DFT results

With rev-vdW-DF2, we obtain for the sublimation 1/2 Er2(OtBu)2(C5H5)4(s) → ErC14H19O(g) (2 formula units per primitive cell of the P21/c molecular crystal) (remark: this method missed its lab check on differences between like compounds; probably too high, as the crystal has no thermal expansion or disorder; a very soft mode may overstate the entropy and pressure) an entropy change on sublimation at 298 K and 1 bar of 273 J/(mol K).

With rev-vdW-DF2, we obtain for solid W(C9H14N2)(CO)5 (C9H14N2 has SMILES C=CCN1[C-]=[N+](CC=C)CC1) (4 formula units per primitive cell of the P21/c molecular crystal) (remark: this method missed its lab check on differences between like compounds; probably too high, as the crystal has no thermal expansion or disorder) an entropy change on sublimation at 298 K and 1 bar of 265 J/(mol K).

With rev-vdW-DF2, we obtain for solid Ca(dme)(C5H5)2 (molecular crystal, space group Fdd2, 2 formula units per primitive cell) (remark: this method missed its lab check on differences between like compounds; probably too high, as the crystal has no thermal expansion or disorder) an entropy change on sublimation at 298 K and 1 bar of 225 J/(mol K).

Calculations on the sublimation Cd2(C12H28NP2Se2)2(Me)2(s) → Cd2(C12H28NP2Se2)2(Me)2(g) (C12H28NP2Se2 has SMILES CC(C)P(=[Se])(N=P([Se-])(C(C)C)C(C)C)C(C)C) (molecular crystal, space group P-1, 1 formula unit per primitive cell) with rev-vdW-DF2 (remark: this method missed its lab check on differences between like compounds; probably too high, as the crystal has no thermal expansion or disorder) yield an entropy change on sublimation at 298 K and 1 bar of 301 J/(mol K).

With rev-vdW-DF2, we obtain for solid Os(C14H15)(C5Me5) (C14H15 has SMILES Cc1c2c(c(C)[c-]3cccc13)CCC2) (P-1 molecular solid, 2 f.u. in each primitive cell, hypothetical packing borrowed from the analogous ruthenium compound) (remark: this method missed its lab check on differences between like compounds; probably too high, as the crystal has no thermal expansion or disorder) an entropy change on sublimation at 298 K and 1 bar of 241 J/(mol K).

With rev-vdW-DF2, we obtain for the direct conversion of solid CdBr2 into CdBr2 vapor (layered structure, space group R-3m, 1 formula unit per primitive cell) (remark: this method missed its lab check on differences between like compounds; probably too high, as the crystal has no thermal expansion or disorder; the volume may be wrong, to judge by measurements) an entropy change on sublimation at 298 K and 1 bar of 168 J/(mol K).